DFT results

Q: What does RPBE//r2SCAN+rVV10 give for the reaction O-H* + TaCl5 → O-TaCl4* + HCl (first ligand exchange) on m-HfO2(-111) surface with mixed hydroxylation, 2.3 bridging and 2.3 terminal OH per nm² (1.31 nm² slab cell) (remark: not checked against measurements)?
A: The energy of the separated products relative to the separated reactants, at the best site found is -0.44 eV.

Q: What does rev-vdW-DF2 give for the reaction CH3N(CH)CH3* → CH3N(C)CH3* + H* on W(110) (remark: not checked against measurements)?
A: The reaction energy with each species adsorbed separately is -0.59 eV.

Q: What does RPBE//rev-vdW-DF2 give for the surface reaction SiClF3(ads) → SiF3(ads) + Cl(ads) on C49-TiSi2(021) with Si termination (lattice parameters a < c < b) (remark: not checked against measurements)?
A: The reaction energy with each species adsorbed separately is -0.60 eV.

Q: What does RPBE//rev-vdW-DF2 give for the reaction Ru(EtCp)(dmpd)* → Ru(cyclo[C(CH2CH2)CHCHCHCH])(dmpd)* + H* on Ru(10-11) (dmpd: 2,4-dimethylpentadienyl) (remark: this method puts whole depositions too far uphill)?
A: The reaction energy with each species adsorbed separately is -2.30 eV.

Q: What does HSE06-D3(BJ)//r2SCAN+rVV10 give for the reaction Ru(PhEt)(Et-chd) → Ru(PhEt)* + Et-chd (Ru(PhEt)(Et-chd) = (1-ethyl-1,4-cyclohexadiene)(ethylbenzene)ruthenium) at a full inhibitor layer of bis(dimethylamino)dimethylsilane (bound by SiMe2(NMe2)2 + H* → SiC4H12N* + C2H7N; 0.7 per nm²) on methylated amorphous SiO2 as a model for SiOCH, with 2.8 Si–CH3 nm⁻² and 1.4 OH nm⁻² (lateral cell area: 1.45 nm²) (remark: not checked against measurements; a spectator ligand has slipped on or left its metal; one patch of a glass that a learned potential made; the slab may have a lower form)?
A: The overall energy change of reaction from isolated reactants to isolated products is 3.14 eV.

Task: estimate the optB88-vdW//rev-vdW-DF2 result for decomposition of adsorbed MoH(CO)2 to adsorbed MoH(CO) and adsorbed CO on the Mo(110) surface (remark: this method puts whole depositions too far uphill).
Answer: reaction energy with each species adsorbed separately 0.30 eV

Task: estimate the rev-vdW-DF2 result for the reaction Mo((CH3)3CN)2(CH3NCH2)(N(CH3)2)* → Mo((CH3)3CN)2(N(CH3)2)* + CH3NCH2* on Mo/N-terminated β-Mo2N(001) (remark: this method puts whole depositions too far uphill; the program warned about an electronic state).
Answer: reaction energy with each species adsorbed separately -0.69 eV

Q: What does optB88-vdW//rev-vdW-DF2 give for the surface reaction c-C6(ads) → chain-C6(ads) on Rh(211) (chain-C6: a chain of bare carbon atoms, ring-C6: a ring of bare carbon atoms) (remark: not checked against measurements)?
A: The reaction energy with each species adsorbed separately is -1.28 eV.

Q: What does RPBE//rev-vdW-DF2 give for MoOI2* → MoI2* + O* on the Si-terminated tetragonal MoSi2(112) surface (remark: this method puts whole depositions too far uphill)?
A: The reaction energy with each species adsorbed separately is -0.72 eV.

Task: estimate the rev-vdW-DF2 result for AlH* dissociation to Al* and H* on Al-terminated RuAl(100) (remark: this method puts whole depositions too far uphill).
Answer: reaction energy with each species adsorbed separately 0.35 eV

Q: What does HSE06-D3(BJ)//r2SCAN+rVV10 give for the reaction O-H* + O-AlCl2* → (O)2AlCl* + HCl (later ligand exchange; following O-H* + AlCl3 → O-AlCl2* + HCl; the grafted Al is bonded to one O and one OH of the surface) on amorphous InGaZnO4 with 6.9 OH per nm² (1.16 nm² cell) (remark: not checked against measurements; may be largely strain; one patch of a glass that a learned potential made; other bonds change too)?
A: The ΔE_rxn (separated products) is 1.81 eV.

Task: estimate the r2SCAN+rVV10//rev-vdW-DF2 result for the reaction MoH2Cp2* → MoHCp2* + H* on Si-terminated Mo3Si(110) (remark: this method puts whole depositions too far uphill).
Answer: reaction energy with each species adsorbed separately -0.23 eV

Task: estimate the rev-vdW-DF2 result for breakdown of CCCCC already adsorbed on iridium (211) into CCCC* and adsorbed C (remark: not checked against measurements).
Answer: reaction energy with each species adsorbed separately -0.45 eV

Q: What does rev-vdW-DF2 give for *SiF2N(CH3)2 → *N(CH3)2 + *SiF2 on the Si-terminated (111) facet of CoSi2 (remark: not checked against measurements)?
A: The reaction energy with each species adsorbed separately is 0.58 eV.

Q: What does rev-vdW-DF2//r2SCAN+rVV10 give for the reaction N-H* + MoOF4 → N-MoF4(OH)* on amorphous Si3N4 surface with 4.3 NH2 nm⁻² and 4.3 NH nm⁻² (lateral cell area: 1.16 nm²) (remark: not checked against measurements; its edge-sharing tetrahedra may be unusually reactive; one patch of a glass that a learned potential made; the slab has a lower form)?
A: The final-state energy with products adsorbed, relative to reactants at infinite separation is -0.20 eV.

Task: estimate the optB88-vdW//rev-vdW-DF2 result for the RhH(PF3)4* + H* → Rh(PF3)4* + H2* step on the (110) surface of RhAl with mixed Al/Rh termination (remark: this method puts whole depositions too far uphill).
Answer: reaction energy with each species adsorbed separately -0.80 eV

Q: What does optB88-vdW//rev-vdW-DF2 give for SiH3F* dissociation to SiH2F* + H* on the NiSi(111) surface exposing both Ni and Si (remark: not checked against measurements)?
A: The reaction energy with each species adsorbed separately is -1.16 eV.

Q: What does r2SCAN+rVV10//rev-vdW-DF2 give for hydrogen transfer from adsorbed CH3CH(CH3)CH3 to the N-terminated ε-TaN(10-11) surface to form adsorbed CH3C(CH3)CH3 (remark: not checked against measurements)?
A: The reaction energy with each species adsorbed separately is -0.65 eV.

Q: What does optB88-vdW//r2SCAN+rVV10 give for the reaction Ru(chd)(CO)3 → C9H7O3Ru* + H* (by C-H scission, on the surface's metal atoms; Ru(chd)(CO)3 = tricarbonyl(1,3-cyclohexadiene)ruthenium) at a full inhibitor layer of bis(dimethylamino)dimethylsilane (bound by SiMe2(NMe2)2 → SiC4H12N* + C2H6N*; 1.1 per nm²), less one molecule per cell, on bare TiN(100) (1.78 nm² cell) (remark: not checked against measurements; other bonds change too)?
A: The final-state energy with products adsorbed, relative to reactants at infinite separation is -0.21 eV.

Q: What does rev-vdW-DF2//r2SCAN+rVV10 give for the reaction O-H* + O-SiH2(NHtBu)* → (O)2SiH2* + tBuNH2 (later ligand exchange; following O-H* + SiH2(NHtBu)2 → O-SiH2(NHtBu)* + tBuNH2; the grafted Si is bonded to one O of the surface) on hydroxylated α-Al2O3 substrate, (0001) face, bridging OH site density 15.3 nm⁻² (1.37 nm² slab cell) (remark: not checked against measurements)?
A: The ΔE_rxn (separated products, best site found) is 0.46 eV.

Q: What does rev-vdW-DF2//r2SCAN+rVV10 give for the reaction GeH3* → GeH2* + H* (decomposition of an adsorbed fragment; the group's H moves to a surface Si atom that is two bonds from its site, and its Ge atom bonds to a surface Si atom that is three or more bonds from its site) at the two atoms of one dimer (Si-GeH3 and Si-H) on otherwise clean Si(001)-(2×1) with one subsurface Ge atom directly below the reaction site (2.36 nm² slab cell) (remark: not checked against measurements)?
A: The reaction energy to the product at the most stable site found is -0.99 eV.

Task: estimate the r2SCAN+rVV10//rev-vdW-DF2 result for CH3C(CH)O* → CH2C(CH)O* + H* on the Si-terminated NiSi2(111) surface (remark: not checked against measurements).
Answer: reaction energy with each species adsorbed separately 0.43 eV

Task: estimate the rev-vdW-DF2//r2SCAN+rVV10 result for the reaction [C6H5N]H* + HfCl4 → [C6H5N]HfCl3* + HCl at a full inhibitor layer of aniline (bound by aniline + OH* → C6H6N* + H2O; 2.3 per nm²), less one molecule per cell, on hydroxylated monoclinic ZrO2(-111) with 4.5 bridging OH nm⁻² (lateral cell area: 1.33 nm²) (remark: not checked against measurements).
Answer: overall energy change of reaction from isolated reactants to isolated products -1.07 eV

Q: What does RPBE//rev-vdW-DF2 give for the reaction Al(CH3CH(CH2)CH3)2(CH3)* → Al(CH3CH(CH2)CH3)(CH3)* + CH3CH(CH2)CH3* on Al-terminated Al3Ti(110) (remark: this method puts whole depositions too far uphill)?
A: The reaction energy with each species adsorbed separately is -0.57 eV.